Computed values

TiReS2Te2 (P3m1) | r²SCAN+D3(BJ) | theoretical bandgap energy: 0.00 eV
TlI (Cmcm) | rev-vdW-DF2 | theoretical bandgap energy: 1.98 eV [experiment: band gap = 2.8 eV]
monoclinic ZnWO4 | WC | theoretical bandgap energy: 2.82 eV
Cu3Sn (P-6m2) | RPBE | theoretical bandgap energy: 0.00 eV [experiment: Cu3Sn (phase not stated): band gap = 0 eV (a metal, no gap)]
ordered Ge0.75Si0.25 (P-3m1), +1.6% axial strain along [0001] at fixed cross-section | DFT-HSE06 | theoretical bandgap energy: 0.73 eV
α-quartz SiO2, (0001) plane strained biaxially by -0.5% | WC | theoretical bandgap energy: 5.95 eV [experiment: unstrained SiO2 (quartz, P3121): band gap = 9.0 eV (approximate)]
WMoSe2Te2 (Pm), +2% uniaxial strain along [100] | TPSS | theoretical bandgap energy: 0.00 eV
Bi2InSbS6, atomically thin sheet | HSE06@PBE | theoretical bandgap energy: 1.65 eV
NiCuAl3 (P3m1), under 2.5 GPa pressure | DFT-PBEsol | theoretical bandgap energy: 0.00 eV
ScAlN2 (P3m1) | GW (G0W0 from PBE) | theoretical bandgap energy: 4.26 eV
WSSe, atomically thin sheet, in-plane strain: -1%, biaxial | DFT-HSE06 (remark: doubtful: the step to a band edge, which was taken from another method's bands, may not hold here) | theoretical bandgap energy: 2.38 eV
thortveitite-type Mg2As2O7 (C2/m), -1% biaxial strain in the (001) plane | DFT-PBE | theoretical bandgap energy: 3.09 eV
GaB2PAs2 (P3m1) | optB88-vdW | theoretical bandgap energy: 0.00 eV
Sr2ScNbO6 (P4/mmm) | DFT-r2SCAN | theoretical bandgap energy: 1.11 eV
ordered Al0.5In0.5N (R-3m) | DFT-HSE06 | theoretical bandgap energy: 3.13 eV [experiment: Al0.5In0.5N (alloy, wurtzite, P63mc): optical gap = 2.56 eV (film, sputtered on sapphire, degenerate n-type 10^20-10^21 cm-3, Burstein-Moss shifted)]
TiGe (F-43m) | rev-vdW-DF2 | theoretical bandgap energy: 0.22 eV
CaC6 (Pm-3m), on the lattice of CaB6 | MS2 | theoretical bandgap energy: 0.00 eV [experiment: unstrained CaC6 (R-3m): band gap = 0 eV (a metal, no gap)]
L10 TiAl | PBE+rVV10L | theoretical bandgap energy: 0.00 eV [experiment: TiAl (phase not stated): band gap = 0 eV (metallic, no gap)]
2H-CuInO2 (P63/mmc), +1.2% biaxial strain in the (0001) plane | DFT-HSE06 | theoretical bandgap energy: 1.47 eV
high-temperature clinoenstatite (MgSiO3) (C2/c) | HSE06@PBE | theoretical bandgap energy: 6.33 eV [experiment: MgSiO3 (enstatite, Pbca): band gap = 8.8 eV (300 K, normal-incidence specular reflectance)]
InAlO3 (R32), (0001) plane strained biaxially by +0.5% | DFT-r2SCAN | theoretical bandgap energy: 3.15 eV
perovskite KMgF3 | HSE06@PBE | theoretical bandgap energy: 9.46 eV
GeSSe (Cc), uniaxially strained by -2% along [001] | DFT-PBE | theoretical bandgap energy: 1.99 eV
FeCo2NiB4 (Pm), +1% biaxial strain in the (010) plane | DFT-PBEsol | theoretical bandgap energy: 0.00 eV